First-principles data

r2SCAN+rVV10 + transition-state theory with a kT/h prefactor run on SiO2/Si(001), Si dangling bond (backed by three Si, a centre of the Pb family) near the interface, 0.9 Å into the Si from interface 1, total charge 0, reaction: Si-H + H′2 → Si-H′ + HH′ (remark: one path at one site in one model; the same calculation in HSE06 missed its lab check) finished: log10 of the ZPE-corrected forward rate constant in s⁻¹ at 125 °C = -20.3, log10 of the ZPE-corrected forward rate constant in s⁻¹ at 400 °C = -6.5, log10(k_rev/s⁻¹) with zero-point energy correction at 125 °C = -18.2, log10(k_rev/s⁻¹) with zero-point energy correction at 400 °C = -5.2
r2SCAN+rVV10 + transition-state theory with a kT/h prefactor run on Si_2O≡Si dangling bond near the Si(001)/HfSiO4 interface, 0.6 Å into the Si from interface 2, the lower (001) face of Si against HfSiO4, total charge 0, reaction: Si-H + H2O → Si-OH + H2 (remark: one path at one site in one model; not checked against measurements) finished: log10 of the ZPE-corrected forward rate constant in s⁻¹ at 125 °C = -4.1, log10 of the ZPE-corrected forward rate constant in s⁻¹ at 400 °C = 3.1, log10(k_rev/s⁻¹) with zero-point energy correction at 125 °C = -3.9, log10(k_rev/s⁻¹) with zero-point energy correction at 400 °C = 3.2
r2SCAN+rVV10 + transition-state theory with a kT/h prefactor run on V_O near the SiO2/4H-SiC interface, polar (0001) and (000-1) faces, 1.2 Å into the amorphous SiO2 from interface 2, the C face, (000-1), of 4H-SiC against SiO2, total charge 0, reaction: among the atoms of Si-Si + H2, a step that breaks H-H and forms Si-H and Si-H (remark: one path at one site in one model; a more direct path may be much lower; not checked against measurements) finished: log10 of the ZPE-corrected forward rate constant in s⁻¹ at 125 °C = 1.6, log10 of the ZPE-corrected forward rate constant in s⁻¹ at 400 °C = 6.4, log10(k_rev/s⁻¹) with zero-point energy correction at 125 °C = -21.4, log10(k_rev/s⁻¹) with zero-point energy correction at 400 °C = -7.1
r2SCAN+rVV10 + transition-state theory with a kT/h prefactor run on a Si dangling bond (backed by two O and one Si) near the interface of SiO2 on Si0.75Ge0.25(110) strained to Si, 1.4 Å into the amorphous SiO2 from interface 1, total charge 0, reaction: Si-F + H2O → Si-OH + HF (remark: one path at one site in one model; an end point may not be fully relaxed; more than one step, with one saddle converged; the reactants have a lower arrangement; not checked against measurements) finished: log10 of the ZPE-corrected forward rate constant in s⁻¹ at 125 °C = 7.2, log10 of the ZPE-corrected forward rate constant in s⁻¹ at 400 °C = 9.8